Simulation summary

* wurtzite-derived MgGeN$_2$: DFT-r2SCAN Frohlich mass (hole) 1.4 m₀, electron Fröhlich mass 0.26 m₀
* K3SbS4 (Cmc21): DFT-r2SCAN Frohlich mass (hole) 1.6 m₀, electron Fröhlich mass 0.92 m₀
* BaAuSeF (Cmme, #67): DFT-r2SCAN Frohlich mass (hole) 0.57 m₀, electron Fröhlich mass 0.58 m₀
* alpha-GeSe: DFT-r2SCAN Frohlich mass (hole) 1.3 m₀, electron Fröhlich mass 0.44 m₀
* YNaP2S6 (P-1, #2): DFT-r2SCAN Frohlich mass (hole) 2.0 m₀, electron Fröhlich mass 1.2 m₀
* BeGeAsP (I2$_1$2$_1$2$_1$, #24): DFT-r2SCAN Frohlich mass (hole) 0.37 m₀, electron Fröhlich mass 0.37 m₀
* 2H-YCuO$_2$: DFT-r2SCAN Frohlich mass (hole) 4.8 m₀, electron Fröhlich mass 0.85 m₀
* Mg$_6$GeO$_8$ (Fm$\bar{3}$m, #225): DFT-r2SCAN Frohlich mass (hole) 3.7 m₀, electron Fröhlich mass 0.38 m₀
* ordered Ga$_{0.2}$Al$_{0.8}$Sb (Imm2, #44): DFT-r2SCAN Frohlich mass (hole) 0.39 m₀, electron Fröhlich mass 0.19 m₀
* MgSnN$_2$ (Pna2$_1$, #33): DFT-r2SCAN Frohlich mass (hole) 1.3 m₀, electron Fröhlich mass 0.19 m₀
* scheelite-type CaMoO4 (I41/a): DFT-r2SCAN Frohlich mass (hole) 3.0 m₀, electron Fröhlich mass 3.0 m₀
* orthorhombic LiInS$_2$: DFT-r2SCAN Frohlich mass (hole) 1.4 m₀, electron Fröhlich mass 0.34 m₀